DFT results

At the r²SCAN level, BaPtN in P42/mmc, No. 131 shows a density of states within about 0.2 eV of the Fermi energy of 0.283 states/eV per atom.
At the GGA-PBEsol level, HfAg4Zn in F-43m shows a cell volume per atom of 17.6 Å3/atom.
At the r²SCAN level, InSb (indium(III) antimonide) in Cmcm, No. 63 ((010) in-plane biaxial strain of -0.5%) shows an a of 6.047 angstrom, a unit-cell edge length b of 6.182 angstrom, a cell parameter along the c axis of 18.32 angstrom, a ρ_calc of 6.883 g/cm^3, a mean NN distance of 2.964 angstrom and a d_min(Sb–first shell) of 2.855 angstrom. Experiment gives unstrained InSb (zincblende, F-43m) a density of 5.7751 g/cm³ (300 K).
At the DD-r2SCANH level, LaTaO4 (lanthanum tantalate) in Pbca, No. 61 ((001) in-plane biaxial strain of +1.2%) shows a calculated bandgap of 5.00 eV.